{"formula": "AlN", "case": "Ti_Al–Y_Al pair, charge 0, spin 1/2, about Cs symmetry, nucleus: N with 2 Al at 1.84 Å, 1 Ti at 2.01 Å and 1 Y at 2.16 Å, 2.01 Å from the atom with the most spin", "xc": "HSE06", "smallest-magnitude principal value of the ¹⁴N hyperfine tensor [MHz]": 0.64, "intermediate-magnitude principal value of the ¹⁴N hyperfine tensor [MHz]": -4.53, "¹⁴N HFC tensor principal value of greatest magnitude [MHz]": -4.76, "core-polarization contribution to the ¹⁴N isotropic hyperfine coupling constant [MHz]": -0.75}
{"formula": "4H-SiC", "sg": "P63mc", "case": "F on C's site next to vanadium (V, which isn't a vacancy) on Si's site, 4H polytype, charge 0, spin 1, on the hexagonal site of Si and the quasi-cubic site of C, about Cs symmetry, nucleus: V with 1 F at 1.95 Å and 3 C at 1.99 to 2.01 Å, part of the defect and with the most spin", "xc": "HSE06", "remark": "not checked against measurements", "eQV_zz/h (⁵¹V) [MHz]": -4.99, "ηQ": 0.31}
{"formula": "GaN", "case": "Mn_Ga–O_N pair, most favourable atomic arrangement for each defect charge", "xc": "DD-r²SCAN", "remark": "not checked against measurements", "transition level ε(+/0) measured from the VBM [eV]": 1.26, "∂(ε(+1/0) − E_VBM)/∂P [meV/GPa]": 13, "pressure coefficient of EC − ε(+1/0) [meV/GPa]": 25}
{"formula": "amorphous In-Ga-Zn-O (In:Ga:Zn = 4:1:1)", "case": "In atom (bonded to 5 O and 1 H; to 6 O without the defect; 2.06 Å from the defect) at an O vacancy holding two H (charge +2; as one H on metal and a hydroxyl; the missing O was bonded to 3 In and 1 Zn; nearest metals In at 2.1 Å, In at 2.3 Å, Zn at 2.3 Å, In at 2.6 Å and Ga at 3.3 Å)", "xc": "LAK on r²SCAN geometries", "remark": "such values missed their lab check, which had only other elements; a learned potential made the glass", "C_Q (e²qQ/h) of ¹¹⁵In [MHz]": 136}
{"formula": "reaction Ir(C2H4)2(acac)(g) → Ir(s) + 13/4 C2H4(g) + 2 CO(g) + 1/2 CH4(g)", "case": "acac: acetylacetonate", "xc": "RPBE//rev-vdW-DF2", "remark": "this method missed its lab check, putting depositions too far uphill", "ΔE_elec of reaction [eV]": 1.65, "Gibbs free energy change at 200 °C for gaseous reactants and products each at 1 bar [eV]": -2.30, "Gibbs free energy change at 300 °C for gaseous reactants and products each at 1 bar [eV]": -3.04, "Gibbs free energy change at 400 °C for gaseous reactants and products each at 1 bar [eV]": -3.77}
{"formula": "the reaction Al(CH3)F2* → AlF2* + CH3* on Al/Ru-terminated RuAl(110)", "xc": "rev-vdW-DF2", "remark": "this method missed its lab check", "activation barrier relative to the adsorbed reactant [eV]": 0.01, "energy of the activated complex relative to the reactant in the gas phase [eV]": -1.69}
{"formula": "Ru substituting for Ti at the coincidence interface of C54 TiSi2(001) with Ti-terminated TiN(111)", "case": "one solute in every 1.38 nm², 7:19 surface cells coincident, 4.2° twist, TiN lattice strained by -3.1% and -3.6%, axes ordered from a (shortest) to c (longest)", "xc": "RPBE", "remark": "the same calculation in r2SCAN missed its lab check; an idealized interface, with no sites tried inside the TiN; the host has moments that may be an artifact; the interface was relaxed in a higher electronic state; the conductor would break within itself first", "Rice-Wang ΔW_sep per solute, solute retained on the cleaved TiSi2 surface (< 0 embrittling) [eV]": 0.08}
{"formula": "GaEt3 adsorbed on hydroxylated monoclinic HfO2(001), with 7.6 bridging OH per nm²", "case": "associative (non-dissociative) adsorption at 0.95 nm⁻²", "xc": "r²SCAN+rVV10", "remark": "not checked against measurements", "adsorption energy (negative if bound) [eV]": -1.41}
{"formula": "gas-phase reaction SiHF(CH3)2 + HF → SiHF2CH3 + CH4", "xc": "transition-state theory with Eckart tunneling on CCSD(T)//ωB97X-D3(BJ)", "remark": "the same calculation in ωB97M-V missed its lab check on rates", "decadic logarithm of the reaction rate constant in cm³ per molecule per second at 100 °C in the high-pressure limit": -32.7, "decadic logarithm of the reaction rate constant in cm³ per molecule per second at 200 °C in the high-pressure limit": -28.6, "decadic logarithm of the reaction rate constant in cm³ per molecule per second at 300 °C in the high-pressure limit": -26.0, "decadic logarithm of the reaction rate constant in cm³ per molecule per second at 400 °C in the high-pressure limit": -24.1}
{"formula": "intact Si–Si bond near the interface between SiO2 and relaxed Si0.5Ge0.5(001)", "case": "0.7 Å deep in Si0.5Ge0.5, measured from interface 2", "xc": "r2SCAN", "remark": "one site in one model; shallow levels aren't counted", "defect charge q stable over the whole Si0.5Ge0.5 bandgap [e]": 0.00}
{"formula": "single Hf-for-Si substitution 0.4 Å under the terminating Sc plane of ScSi(010)", "case": "c < a < b setting", "xc": "rev-vdW-DF2", "remark": "run without spin, though it may be magnetic", "Δz of Hf from the topmost clean-surface atoms (positive outward) [Å]": 0.26, "off-site displacement of Hf [Å]": 0.65, "minimum Hf–Si interatomic distance [Å]": 2.76, "minimum Hf–Sc interatomic distance [Å]": 2.83, "Bader charge on Hf [e]": -0.24, "largest atomic displacement in the host lattice [Å]": 0.20}
{"formula": "near-interface V_N, SiO2 on the polar faces of Al0.25Ga0.75N", "case": "5.9 Å into the Al0.25Ga0.75N from interface 2, the N face, (000-1), of Al0.25Ga0.75N against SiO2, total charge +2, reaction: H in the N vacancy → the vacancy + H on a nearby anion", "xc": "HISS", "remark": "one path at one site in one model; not checked against measurements", "forward barrier height [eV]": 2.66}
{"formula": "otherwise clean Si(001)-(2×1) surface", "case": "band of the Si-H stretch of SiH bonded to two Si and Sn (one mode per cell) at the reacting site before the step H* + H* → H2(g) (at the two atoms of one dimer (Si-H and Sn-H)), 2.4 nm² per periodic cell", "xc": "rev-vdW-DF2", "mean bond length ⟨r⟩ of the stretching bonds [Å]": 1.505}
{"formula": "cubic Sc2O3", "sg": "Ia-3", "case": "Zr on Sc's site next to Zr on Sc's site, in its lowest form at each charge", "xc": "HSE06", "remark": "not checked against measurements", "relaxation volume in charge state -1 with the Fermi level at the valence band maximum [Å³]": 8.4, "relaxation volume ΔV_rel of the -1 charge state, Fermi energy at the conduction band edge [Å³]": 7.1}
{"formula": "the reaction SiHCl3* → SiHCl2* + Cl* on Si-terminated CoSi2(111) precovered with 2.7 Me-amd per nm²", "case": "1.49 nm² cell, Me-amd: N,N'-dimethylacetamidinate", "xc": "RPBE//rev-vdW-DF2", "remark": "the layer has a lower arrangement that the search missed; the barrier may be too low, as DFT didn't follow the whole path; the reactant is unbound in this method, so this means little", "activation barrier relative to the adsorbed reactant [eV]": 1.19}
{"formula": "hydroxylated anatase TiO2(001), with 4.7 terminal OH per nm²", "case": "Zr atom (in C6H18N3Zr; bonded to 3 N, and to 3 O of the surface) of the adsorbed product of the step O-H* + Zr(NMe2)4 → O-Zr(NMe2)3* + HNMe2, coverage 0.78 per nm²", "xc": "PBEsol ΔSCF on r²SCAN+rVV10 geometries", "remark": "its lab check passed, but had no case like this; the real surface's full reconstruction is left out; its calibration, in a metal, may not carry over; the product may have lower forms; less sure for a transition metal in a compound", "Zr 3d5/2 core-level binding energy (CLBE, from the surface's pre-adsorption vacuum level, aligned to one measured peak) [eV]": 186.27}